Computed values

Compound  Space group  Theory  Result
ZrK₂I₄Br₂  I4/m, no. 87  LDA  volume 35.2 Å³ per atom
CoPt2Pd3  R32  r²SCAN  density of states within about 0.2 eV of the Fermi level 1.026 states/eV per atom; spin polarisation near the Fermi level -65.14 %; largest spin moment on one atom 2.297 μB
Au₄ScCa₃  P4/mmm, no. 123  r²SCAN  formation energy -0.83 eV per atom
Pt₃Mo  R3̄m, no. 166  MACE-MPA-0 (machine-learned potential)  shear modulus (Hill average) 78.89 GPa; Young's modulus (Hill average) 214.8 GPa; elastic constant C11 370.2 GPa; elastic constant C12 220.9 GPa; elastic constant C13 168.4 GPa; elastic constant C33 471.0 GPa